First-principles data

r²SCAN run on MgLaCu₂Al intermetallic in I4̄m2, tetragonal, (100) face, 4.1 Å slab finished: avg. NN distance rNN = 2.546 Å, film thickness measured between the outermost atomic centers = 3.247 Å, separation of the closest pair of atoms = 2.397 Å
HSE run on strontium calcium indium nitride (SrCaInN) in Cmcm, orthorhombic, Pb atom occupying a Ca lattice site (Pb_Ca), 1-in-8 replacement finished: ΔE_sub = 1.79 eV